Simulation summary

[RPBE on r²SCAN+rVV10 geometries] wurtzite Al0.67Sc0.33N(0001) film sandwiched between Ti-terminated TiN(111) electrodes under short-circuit conditions, 8 cation planes thick, ordered alloy with zigzag chains of the rarer cation, rock-salt TiN strained to fit the film, single domain, with 1/3 F added for each outermost cation at its top interface, polarized toward the top interface (remark: not checked against measurements; the electrode is strained by up to 5.6%): out-of-plane electric field in the film (negative when opposite to the polarization) = 3.6 MV/cm